Simulation summary

Crystal	System	Theory	Remark	Result
free-standing (111) slab of polar orthorhombic (Pca21) HfO$_{2}$ with 10 cation layers	polar axis c, bare	r²SCAN+rVV10	the same calculation in HSE06 missed its lab check; the k-mesh can miss a band edge	ionisation potential from the bulk valence band maximum at the positively polarised face 5.07 eV; ionization energy from the bulk VBM at the negative polar surface 9.74 eV
vacuum-separated ZrO$_{2}$ (211) slab containing 5 cation planes and constructed from the antipolar orthorhombic structure (space group Pbca)	indexed on a 10.1 × 5.3 × 5.1 Å cell, with 3 HF taken up on each face per 91 Å² cell	r²SCAN+rVV10	not checked against measurements; sensitive to the arrangement of H; the k-mesh can miss a band edge	IP (average of both sides) 7.16 eV; χ (mean of both faces) 2.76 eV; theoretical VBM–CBM gap (counting any surface states) 4.4 eV
unsupported (101) slab of rutile GeO$_{2}$ (space group P42/mnm) containing 6 cation layers	2×1 cell, with 2 × (O replaced by 2 F) on each face per 46 Å² cell	r²SCAN+rVV10	the same calculation in HSE06 missed its lab check; the k-mesh can miss a band edge	ionisation energy from the bulk band edge (mean of both faces) 9.12 eV